Simulation summary

LDA predicts that polar orthorhombic (Pca21) ZrO2 with Sc on 6.25% of the cation sites and compensating vacancies on 1.56% of the O sites ((111) film at -3% biaxial strain, one quasi-random Zr30Sc2O63 cell, single domain, axis 1 the long one and 3 along the polarization as counted from fluorite) (remark: not checked against measurements) has an elastic stiffness constant C44 of 80 GPa, an elastic stiffness constant C55 of 90 GPa and an elastic stiffness constant C66 of 125 GPa.